First-principles data

- In3AlN2As2 (space group #25), at the lattice parameters of In3AlN2P2: r²SCAN density of states within about 0.2 eV of the Fermi level 0.111 states/eV per atom
- TaCoIr (space group #194): HSE06 density of states within about 0.2 eV of the Fermi level 0.480 states/eV per atom, shear modulus (Hill average) 150.8 GPa, Young's modulus (Hill average) 389.7 GPa, Poisson's ratio (Hill average) 0.292, longitudinal speed of sound in a polycrystal 5.410 km/s, transverse speed of sound in a polycrystal 2.932 km/s
- PdCu2Sn4 (space group #12): GGA-PBEsol density of states within about 0.2 eV of the Fermi level 0.347 states/eV per atom, shear modulus (Hill average) 32.83 GPa, Young's modulus (Hill average) 88.01 GPa, Poisson's ratio (Hill average) 0.340, longitudinal speed of sound in a polycrystal 3.977 km/s, transverse speed of sound in a polycrystal 1.956 km/s
- Pt2Co3Si4 (space group #156): mBEEF density of states within about 0.2 eV of the Fermi level 0.554 states/eV per atom
- HfVS4 (space group #12), at the lattice parameters of HfSnS4: TM density of states within about 0.2 eV of the Fermi level 0.505 states/eV per atom, spin polarisation near the Fermi level 84.95 %, largest spin moment on one atom 1.195 μB
- Al3N2As (space group #119): GGA-PBEsol density of states within about 0.2 eV of the Fermi level 0.103 states/eV per atom, shear modulus (Hill average) 50.27 GPa, Young's modulus (Hill average) 134.2 GPa, elastic constant C11 213.8 GPa, elastic constant C12 86.91 GPa, elastic constant C13 124.6 GPa
- Pd4CuIn (space group #216), at the lattice parameters of Ni4CuIn: LDA density of states within about 0.2 eV of the Fermi level 0.383 states/eV per atom
- rocksalt ScN, (110)-plane biaxial strain: +1.5%: LDA density of states within about 0.2 eV of the Fermi level 0.032 states/eV per atom, energy relative to the unstrained cell 7.622 meV/atom, mean in-plane stress, positive in tension 7.432 GPa
- TaTi2Se6 (space group C2/m): r2SCAN+D3(BJ) density of states within about 0.2 eV of the Fermi level 0.399 states/eV per atom
- Ir2Co5 (space group #166), (0001)-plane biaxial strain: +1.5%: r²SCAN density of states within about 0.2 eV of the Fermi level 0.958 states/eV per atom, spin polarisation near the Fermi level -66.77 %, largest spin moment on one atom 1.990 μB
- CaMgGa4 (space group #191), at the lattice parameters of SrMgGa4: LDA density of states within about 0.2 eV of the Fermi level 0.411 states/eV per atom
- InGa3N3Sb (space group #8): AM05 density of states within about 0.2 eV of the Fermi level 0.157 states/eV per atom
- BaSrMg2Si2 (space group #99), uniaxially strained by -3.6% along [100]: LDA (VWN) density of states within about 0.2 eV of the Fermi level 0.116 states/eV per atom
- Pb (space group Im-3m), +1% uniaxial strain along [001], other dimensions held: GGA-PBEsol density of states within about 0.2 eV of the Fermi level 0.576 states/eV per atom, mean Fermi velocity 13.40 10⁵ m/s, energy relative to the unstrained cell 0.096 meV/atom, uniaxial stress, positive in tension 0.219 GPa
- W2TaS4Te2 (space group P3m1): HSE06+D3(BJ) density of states within about 0.2 eV of the Fermi level 0.240 states/eV per atom
- NpFe2Si2 (space group #139): LDA density of states within about 0.2 eV of the Fermi level 2.875 states/eV per atom, largest spin moment on one atom 0.001 μB
- ZrTi2MoN4 (space group #160), -1.5% (0001) biaxial strain, out-of-plane dimension fixed: r²SCAN (remark: doubtful: the average over energy may be far from the value at the Fermi level itself, and can even change the other way) density of states within about 0.2 eV of the Fermi level 0.419 states/eV per atom
- Mo2NiAs (space group #11), at the lattice parameters of Ta2NiAs: r²SCAN density of states within about 0.2 eV of the Fermi level 0.669 states/eV per atom
- MgPd5Al4 (space group #123), (100)-plane biaxial strain: -2%: SCAN density of states within about 0.2 eV of the Fermi level 0.329 states/eV per atom
- HfSnMgN (space group #63): MS-B86bl density of states within about 0.2 eV of the Fermi level 0.367 states/eV per atom
- YMnFeGe2 (space group #119), (001)-plane biaxial strain: +0.75%: LDA density of states within about 0.2 eV of the Fermi level 0.515 states/eV per atom, spin polarisation near the Fermi level -17.96 %, largest spin moment on one atom 2.108 μB, magnetocrystalline anisotropy (positive for an easy axis) 0.091 meV/atom, magnetocrystalline anisotropy per volume (positive for an easy axis) 0.940 MJ/m³, orbital moment of the most magnetic element 0.028 μB
- USn (space group #194): optB86b-vdW density of states within about 0.2 eV of the Fermi level 2.491 states/eV per atom, mean Fermi velocity 1.513 10⁵ m/s, spin polarisation near the Fermi level 43.14 %, largest spin moment on one atom 2.569 μB, energy relative to the P4/mmm structure 373.2 meV/atom
- Sc2Ru3Co (space group R-3m): PBEsol+SOC density of states within about 0.2 eV of the Fermi level 0.917 states/eV per atom, largest spin moment on one atom 0.573 μB, largest orbital moment on one atom, in size 0.065 μB
- NiAgPd2In2 (space group P3m1), on the lattice of NiAgCu2In2: GGA-PBEsol density of states within about 0.2 eV of the Fermi level 0.422 states/eV per atom
- Ti2Cu3 (space group #139), (001)-plane biaxial strain: -0.5%: optB88-vdW density of states within about 0.2 eV of the Fermi level 0.852 states/eV per atom, spin polarisation near the Fermi level -8.12 %, largest spin moment on one atom 0.305 μB
- Ru7Al3 (space group #12): GGA-PBEsol density of states within about 0.2 eV of the Fermi level 0.780 states/eV per atom
- BaCdCu2P2 (space group P-3m1), on the lattice of BaMgCu2P2: OFR2 density of states within about 0.2 eV of the Fermi level 0.106 states/eV per atom
- LaZr (space group #221): r2SCAN+SOC (remark: doubtful) density of states within about 0.2 eV of the Fermi level 1.466 states/eV per atom, mean Fermi velocity 2.931 10⁵ m/s
- RuNiCu5Al (space group Pmm2), at 4 GPa: optPBE-vdW density of states within about 0.2 eV of the Fermi level 0.774 states/eV per atom
- HfZrSiSe6 (space group #156): LDA density of states within about 0.2 eV of the Fermi level 0.450 states/eV per atom
- Sc5Ag4In (space group #123), (001)-plane biaxial strain: +1.5%: vdW-DF3-opt1 density of states within about 0.2 eV of the Fermi level 0.869 states/eV per atom, energy relative to the unstrained cell 2.538 meV/atom, mean in-plane stress, positive in tension 1.523 GPa
- PdCo2PtGe2 (space group #156): GGA-PBEsol density of states within about 0.2 eV of the Fermi level 0.749 states/eV per atom, shear modulus (Hill average) 42.15 GPa, Young's modulus (Hill average) 117.5 GPa, elastic constant C11 296.3 GPa, elastic constant C12 212.7 GPa, elastic constant C13 148.7 GPa